Computed values

Compound	Symmetry	Case	Method	Remark	Surface energy [J/m²]
Ag2CdSnSe2S2	C2	(13-1) surface	DFT-r2SCAN	-	0.43
TmCu4Ag	F-43m	(111) surface	DFT-r2SCAN	-	1.55
hexagonal zirconium iron silicide ZrFe3Si2	P6/mmm	(10-11) slab	DFT-r2SCAN	-	2.33
trigonal gallium titanium oxide GaTiO3	P-31m	(2-1-12) slab	DFT-r2SCAN	-	0.86
trirutile Cr2TeO6	-	(211) slab	r2SCAN+U	-	1.54
monoclinic InSI	P2_1/c	(20-1) slab	DFT-r2SCAN	-	0.11
tetragonal Zr2Co intermetallic	I4/mcm	(101) slab	DFT-r2SCAN	-	1.86
D0a NbNi3	-	(001) slab, no spin	DFT-r2SCAN	-	2.35
tetragonal nickel silicide Ni2Si	I4/mmm	(111) slab, no spin	DFT-r2SCAN	-	1.63
trigonal nickel selenide Ni2Se3	P-31c	(2-1-12) slab	r2SCAN+rVV10	-	0.69
Ga2SiTe	I-42d	(101) surface	r2SCAN+rVV10	-	0.85
Cs2CrO4	Pnma	(001) surface, no spin	DFT-r2SCAN	-	0.20
BaZr(BO3)2	R-3c	(01-18) surface	DFT-r2SCAN	-	0.78
rhombohedral cesium holmium telluride CsHoTe2	R-3m	(10-14) slab	r2SCAN+rVV10	-	0.36
cubic titanium aluminum nitride Ti3AlN	Pm-3m	(100) slab	DFT-r2SCAN	-	1.80
CaCu2SiTeSe3	Cm	(110) surface	DFT-r2SCAN	-	0.36
TiPtSi	Pnma	(210) surface	DFT-r2SCAN	-	1.89
orthorhombic hafnium aluminum carbide Hf4AlC2	Cmcm	(001) slab	DFT-r2SCAN	-	2.08
hexagonal Nb2PdAl3 intermetallic	P6_3/mmc	(10-10) slab	DFT-r2SCAN	-	2.18
monoclinic CuGa3As2Te2	C2	(11-1) slab	DFT-r2SCAN	may be polar	0.55
Ta4NbB6	Cmmm	(010) surface	DFT-r2SCAN	-	3.95
TiGeO4	Cmmm	(100) surface	DFT-r2SCAN	-	0.81
tetragonal thallium zinc tin telluride Tl2ZnSnTe4	I-42m	(110) slab	r2SCAN+rVV10	may be polar	0.56
Zr2Co6C	Fm-3m	(311) surface	DFT-r2SCAN	-	2.40
monoclinic NbPd7 intermetallic	C2/m	(001) slab	DFT-r2SCAN	-	1.65
Sr2GaSbO6	R-3	(01-15) surface	DFT-r2SCAN	may be polar	1.38
tetragonal yttrium zirconium oxide Y3ZrO	P4/mmm	(111) slab	r2SCAN+rVV10	-	1.32
tetragonal Ag2CuSbTe4	I-42m	(103) slab	r2SCAN+rVV10	-	0.41
Au3AsTe4	Pmn21	(011) surface	r2SCAN+rVV10	-	0.31
Y3AlN2	P63/mmc	(0001) surface	DFT-r2SCAN	-	1.58
Na5Pd2Tl5	C2/m	(201) surface	DFT-r2SCAN	-	0.24
hexagonal sodium calcium phosphide NaCaP	P-62m	(10-11) slab	DFT-r2SCAN	-	0.70